crystal	space group	case	functional	remark	result
RbNaCa2P2	P4mm	-	r2SCAN+D4	-	average volume per atom 30.6 Å3/atom
Ga3AlBP5	Imm2	-	r2SCAN	-	incompressibility 99 GPa
Rb3Ag2I5	Immm	-	r2SCAN	-	E_f -1.26 eV/atom
CaMgS2	P4/mmm	-	GLLB-SC	-	calculated E_g 4.82 eV
RbNbF3	Pm-3m	on the lattice of RbVF3	r2SCAN	doubtful: a missing or small moment may come from starting with too little spin, or none	density of states within about 0.4 eV of the Fermi energy 0.825 states/eV per atom
Li2SrO2	P-3m1	-	PBEsol	-	cell parameter a 3.483 Å; lattice parameter c 5.621 Å; volumetric mass density 3.755 g/cm3; average nearest-neighbor distance 2.032 Å; mean bond length at the Li site for 7-fold coordination 2.192 Å
K2NaInI4	P2/m	+0.75% uniaxial strain along [010]	r2SCAN	-	static dielectric constant 9.2
Sr2LaTaO6	R-3	-	B3LYP	-	incompressibility 124 GPa